[HSE06] zinc tellurite in Pbca, No. 61: calculated electronic band gap = 4.91 eV
[r2SCAN+rVV10] Sr2NbMoO6 in C2/m, No. 12: calculated electronic band gap = 0.86 eV